Computed values

CsSnTlCl6 (space group P312, #149) / DFT (PBEsol) / C33: 10.86 GPa / C44: 5.22 GPa / Hill-averaged Poisson ratio: 0.404 / speed of sound (longitudinal, polycrystalline): 2.129 km/s / shear sound speed (polycrystalline): 0.853 km/s / θ_D^el: 86.76 K